Computed values

Within r²SCAN, Ti in P6$_{3}$/mmc, hexagonal (in shear on (0001) along [2-1-10], other stresses relaxed) (remark: in r2SCAN the structure is unstable, or nearly so, even before it's strained) is found to have a bond length d of the most stretched Ti–Ti pair at a shear strain of 0% of 2.872 angstrom, a bond length d of the most stretched Ti–Ti pair at a shear strain of 1.4% of 2.889 angstrom, a bond length d of the most stretched Ti–Ti pair at a shear strain of 3.5% of 2.915 angstrom, a bond length d of the most stretched Ti–Ti pair at a shear strain of 7% of 2.961 angstrom, a bond length d of the most stretched Ti–Ti pair at a shear strain of 10.5% of 3.010 angstrom and a bond length d of the most stretched Ti–Ti pair at a shear strain of 14% of 3.064 angstrom.